First-principles data

Compound & Symmetry & System & Theory & Remark & Result \\
\hline
Pd₄Ag & Immm & (001) surface, 6.9 Å slab & HSE & - & N(E) within ~0.2 eV of EF 0.810 states/eV per atom \\
La₃Pt₂NiZnSn₂ & Amm2 & (110) surface, 7.8 Å slab & vdW-DF2 & doubtful: the average over energy may be far from the value at the Fermi level itself, and can even change the other way & N(E) within ~0.2 eV of EF 0.616 states/eV per atom \\
Fe₂Ir₃Zn & P4/mmm & - & MVS & - & N(E) within ~0.2 eV of EF 0.809 states/eV per atom; spin polarization near EF -24.52 %; highest spin magnetic moment among all atomic sites 3.088 Bohr magnetons \\
BaIr2 & P4332 & (001) surface, 8.4 Å film & TASK & - & N(E) within ~0.2 eV of EF 0.585 states/eV per atom \\
Fe5Ni6Ge & Immm & (001) surface, 15.7 Å film & GGA-PBEsol & - & N(E) within ~0.2 eV of EF 0.806 states/eV per atom; highest spin magnetic moment among all atomic sites 2.975 Bohr magnetons \\
Pt5Al & C2/m & (100) surface, 22.9 Å film & HSE & - & N(E) within ~0.2 eV of EF 0.564 states/eV per atom \\
V₅Si & Cmmm & - & MGGAC & - & N(E) within ~0.2 eV of EF 0.781 states/eV per atom \\
La₃Co₂Ni₄ & C2/m & (010) surface, 5.9 Å slab & GGA-PBEsol & doubtful: the cell isn't fully relaxed & N(E) within ~0.2 eV of EF 1.024 states/eV per atom; spin polarization near EF -26.87 %; highest spin magnetic moment among all atomic sites 1.215 Bohr magnetons \\
ordered Sr₀.₅Ca₁.₅Zn & P4/mmm & (110) surface, 10.5 Å slab & r²SCAN+D3(BJ)-ATM & doubtful & N(E) within ~0.2 eV of EF 0.935 states/eV per atom \\
Zr4NS & - & (110) film, about 8 Å thick ({100} on the underlying tetragonal axes), with O for the outermost S & GGA-PBEsol & - & N(E) within ~0.2 eV of EF 0.889 states/eV per atom \\
RhNiAl₂ & Fm3̄m & (110) surface, 8.3 Å slab & r²SCAN & - & N(E) within ~0.2 eV of EF 0.401 states/eV per atom \\
Ra2AuO3 & - & (001) film, about 13 Å thick (on the ordered crystal's own axes), with Sr for the outermost Ra & GGA-PBEsol & - & N(E) within ~0.2 eV of EF 0.069 states/eV per atom \\
TaNbMo2 & Cmm2 & - & r²SCAN & - & N(E) within ~0.2 eV of EF 0.677 states/eV per atom; Fermi velocity averaged over the Fermi surface 5.963 10⁵ m/s \\
Ba3Mg4La & P4/mmm & (110) surface, 8.8 Å film & r²SCAN+D3(BJ)-ATM & - & N(E) within ~0.2 eV of EF 1.226 states/eV per atom \\
Ru₂NiAl₂ & I4mm & (110) surface, 4.2 Å slab & optB86b-vdW & - & N(E) within ~0.2 eV of EF 1.030 states/eV per atom \\
SrMgLaIn & P4mm & (110) surface, 8.4 Å slab & r²SCAN+SOC & - & N(E) within ~0.2 eV of EF 0.809 states/eV per atom \\